Measurements on unstrained MnNaO2 (β, Pmmn) find a density of 4.2 g/cm³. GGA-PBE predicts that MnNaO$_2$ (P$\bar{1}$) (uniaxial strain ε = -0.5% along [001]) has an a-axis length of 2.853 Å, a lattice parameter b of 3.269 Å, a length of lattice vector c of 5.547 Å, a calculated density of 4.066 g/cm3, an average nearest-neighbor distance of 2.026 Å and a shortest O nearest-neighbour distance of 1.916 Å.
GGA-PBEsol predicts that Ni$_3$PtSi$_4$ (Pm) ((001) plane strained biaxially by -1%) has an a-axis length of 5.166 Å, a lattice parameter b of 3.372 Å, a length of lattice vector c of 5.729 Å, a calculated density of 8.045 g/cm3, an average nearest-neighbor distance of 2.294 Å and a shortest Pt nearest-neighbour distance of 2.360 Å.